Computed values

hexagonal Zr4GaC2As [P-6m2] by r2SCAN meta-GGA => plasma frequency 3.99 eV, root mean square (RMS) electron velocity on the Fermi surface 4.88 ×10⁵ m/s, λ × ρ_0 15.7 ×10⁻¹⁶ Ω m², smallest intraband plasma frequency 2.07 eV, ω_p,max 4.66 eV, product of bulk resistivity and mean free path (ρ_0λ) along the optimal axis 11.5 ×10⁻¹⁶ Ω m²
orthorhombic AcRu2B2 [Fddd] by r2SCAN meta-GGA => plasma frequency 2.61 eV, root mean square (RMS) electron velocity on the Fermi surface 3.09 ×10⁵ m/s, λ × ρ_0 25.4 ×10⁻¹⁶ Ω m², smallest intraband plasma frequency 2.13 eV, ω_p,max 2.94 eV, product of bulk resistivity and mean free path (ρ_0λ) along the optimal axis 20.4 ×10⁻¹⁶ Ω m²
orthorhombic ordered CoSb0.75As0.25 [Pmm2] by r2SCAN meta-GGA => plasma frequency 2.92 eV, root mean square (RMS) electron velocity on the Fermi surface 3.29 ×10⁵ m/s, λ × ρ_0 20.5 ×10⁻¹⁶ Ω m², smallest intraband plasma frequency 2.78 eV, ω_p,max 3.01 eV, product of bulk resistivity and mean free path (ρ_0λ) along the optimal axis 18.4 ×10⁻¹⁶ Ω m²
cubic Eu4Re6O19 [I23] by r2SCAN meta-GGA => plasma frequency 0.95 eV, root mean square (RMS) electron velocity on the Fermi surface 0.67 ×10⁵ m/s, λ × ρ_0 63.4 ×10⁻¹⁶ Ω m², degree of transport spin polarisation -62 %